[DFT (r2SCAN)] AgCu2Br3 (space group Cmcm): calculated density = 5.113 g/cc, ⟨d_NN⟩ = 2.554 Å, cell length b = 13.09 Å, unit-cell edge length c = 4.873 Å, average Ag-site bond length (8 nearest neighbors) = 3.021 Å
[DFT (r2SCAN)] ordered Ge0.75Sn0.25 (space group P3m1): calculated density = 5.412 g/cc, ⟨d_NN⟩ = 2.515 Å, cell parameter a = 4.162 Å, unit-cell edge length c = 6.885 Å, average Sn-site bond length (4 nearest neighbors) = 2.610 Å
[DFT-PBE] NbVN2 (space group P3m1): calculated density = 5.965 g/cc, ⟨d_NN⟩ = 1.910 Å, cell parameter a = 3.107 Å, unit-cell edge length c = 5.722 Å, average V-site bond length (4 nearest neighbors) = 1.917 Å
[DFT-PBEsol] hafnium silicate (HfSiO4) (space group I-4m2): calculated density = 6.574 g/cc, ⟨d_NN⟩ = 1.837 Å, cell parameter a = 3.732 Å [lab value: HfSiO4 (hafnon, zircon type, I41/amd): density = 7 g/cm³]
[PBE+D3(BJ)] AlSc2B3N6 (space group P-6): calculated density = 2.703 g/cc, ⟨d_NN⟩ = 1.592 Å, cell parameter a = 5.071 Å, unit-cell edge length c = 6.437 Å, average Sc-site bond length (3 nearest neighbors) = 2.048 Å
[DFT (LDA)] TiZrCd2O4S2 (space group I4mm): calculated density = 5.291 g/cc, ⟨d_NN⟩ = 2.113 Å, cell parameter a = 5.321 Å, unit-cell edge length c = 10.91 Å, average Cd-site bond length (4 nearest neighbors) = 2.449 Å
[PBE+D3(BJ)] platinum diselenide (PtSe2) (space group P63/mmc): calculated density = 9.667 g/cc, ⟨d_NN⟩ = 2.562 Å, cell parameter a = 3.569 Å, unit-cell edge length c = 10.99 Å, smallest separation between any platinum atom and another atom = 2.562 Å [lab value: PtSe2 (P-3m1): density = 9.53 g/cm³]
[PBE+D3(BJ)] SnHfSe4 (space group P-3m1): calculated density = 6.781 g/cc, ⟨d_NN⟩ = 2.695 Å, cell parameter a = 3.771 Å, unit-cell edge length c = 12.19 Å, average Sn-site bond length (6 nearest neighbors) = 2.711 Å